| crystal | space group | system | functional | result |
|---|---|---|---|---|
| LaPd2Sn | P2/m | - | r2SCAN | volume 22.4 Å³ per atom |
| trigonal TlSi₁₅As | P3m1, no. 156 | - | r2SCAN | density 3.19 g/cm³; energy above competing phases 41 meV/atom; cohesive energy 4.38 eV/atom; states at Fermi level 0.05 per eV per atom |
| orthorhombic Li₂Te | Pnma, no. 62 | Sb_Te | the study of a defect in HSE06 (on r2SCAN+rVV10's structures) | defect's donor level by HSE06, below the conduction-band bottom 2.44 eV; defect's acceptor level by HSE06, above the valence-band top 0.71 eV; defect's deepest level by HSE06, from the nearer band edge 0.71 eV |
| hexagonal Ho₂ScHfB₈ | P6/mmm, no. 191 | - | PBEsol | volume 10.6 Å³ per atom |
| Fe₂AlB₂ MAB phase | - | - | r2SCAN | density 5.89 g/cm³; energy above competing phases 7 meV/atom; cohesive energy 5.37 eV/atom; states at Fermi level 0.13 per eV per atom |
| rhombohedral SmInS₂ | R3̄m, no. 166 | - | HSE06 | formation energy -1.54 eV per atom |
| Hf2N2S | P-3m1 | interstitial H | the study of a defect in HSE06 (with r2SCAN+rVV10's lattice and size correction) | defect's donor level by HSE06, below the conduction-band bottom 0.50 eV; defect's acceptor level by HSE06, above the valence-band top 1.26 eV; defect's deepest level by HSE06, from the nearer band edge 0.50 eV; formation energy of interstitial H⁺ at the valence-band top, from H2 gas, by HSE06 0.41 eV |
| hexagonal KSc₁₈Te₂₁ | P6̄2m, no. 189 | - | r2SCAN+rVV10 | net magnetic moment 0.00 μB per atom |